Compound & Case & Theory & Remark & Ionisation energy of occupied level 20, counted from the highest, degenerate levels grouped [eV] \\
\hline
gaseous Sn(hmds)(OH) & name: (bis(trimethylsilyl)amido)(hydroxo)tin & G0W0@ωB97X-D3(BJ)//ωB97X-D3(BJ) & not checked against measurements & 29.5 \\